Computed values

AgPd₂O₄ (C2/m) by DFT (r2SCAN) → Drude plasma energy ħΩ_p 1.63 eV, RMS Fermi velocity 1.80 ×10⁵ m/s, ρλ 38.2 ×10⁻¹⁶ Ω m², lowest plasma frequency ωp 0.44 eV, ωp,max 2.07 eV, product of resistivity and electron mean free path along the most favourable axis 22.8 ×10⁻¹⁶ Ω m²
HfRhGe (Pnma) by DFT (r2SCAN) → Drude plasma energy ħΩ_p 3.03 eV, RMS Fermi velocity 3.03 ×10⁵ m/s, ρλ 16.8 ×10⁻¹⁶ Ω m², lowest plasma frequency ωp 2.66 eV, ωp,max 3.36 eV, product of resistivity and electron mean free path along the most favourable axis 14.1 ×10⁻¹⁶ Ω m²
La2Ga3Ge (P-6m2) by DFT (r2SCAN) → Drude plasma energy ħΩ_p 4.00 eV, RMS Fermi velocity 5.96 ×10⁵ m/s, ρλ 19.1 ×10⁻¹⁶ Ω m², lowest plasma frequency ωp 3.20 eV, ωp,max 4.35 eV, product of resistivity and electron mean free path along the most favourable axis 16.5 ×10⁻¹⁶ Ω m²
YAcCo₄B₄ (P4/mmm) by DFT (r2SCAN) → Drude plasma energy ħΩ_p 3.22 eV, RMS Fermi velocity 3.51 ×10⁵ m/s, ρλ 18.2 ×10⁻¹⁶ Ω m², lowest plasma frequency ωp 3.10 eV, ωp,max 3.46 eV, product of resistivity and electron mean free path along the most favourable axis 16.4 ×10⁻¹⁶ Ω m²
Sm₄Co₃Ga₁₆ (P4/mmm) by DFT (r2SCAN) → Drude plasma energy ħΩ_p 2.75 eV, RMS Fermi velocity 5.69 ×10⁵ m/s, ρλ 39.2 ×10⁻¹⁶ Ω m², lowest plasma frequency ωp 1.54 eV, ωp,max 3.19 eV, product of resistivity and electron mean free path along the most favourable axis 30.0 ×10⁻¹⁶ Ω m²
MgHf₄Co₅ (P4/mmm) by DFT (r2SCAN) → Drude plasma energy ħΩ_p 3.01 eV, RMS Fermi velocity 4.37 ×10⁵ m/s, ρλ 25.5 ×10⁻¹⁶ Ω m², lowest plasma frequency ωp 0.96 eV, ωp,max 3.62 eV, product of resistivity and electron mean free path along the most favourable axis 17.7 ×10⁻¹⁶ Ω m²
BaCa₂Zn₂Sn₂ (R3̄m) by DFT (r2SCAN) → Drude plasma energy ħΩ_p 1.34 eV, RMS Fermi velocity 4.38 ×10⁵ m/s, ρλ 124 ×10⁻¹⁶ Ω m², lowest plasma frequency ωp 1.28 eV, ωp,max 1.36 eV, product of resistivity and electron mean free path along the most favourable axis 123 ×10⁻¹⁶ Ω m²
BiHfGe2O8 (I-4m2) by DFT (r2SCAN) → Drude plasma energy ħΩ_p 2.42 eV, RMS Fermi velocity 3.75 ×10⁵ m/s, ρλ 33.6 ×10⁻¹⁶ Ω m², lowest plasma frequency ωp 0.33 eV, ωp,max 2.95 eV, product of resistivity and electron mean free path along the most favourable axis 22.5 ×10⁻¹⁶ Ω m²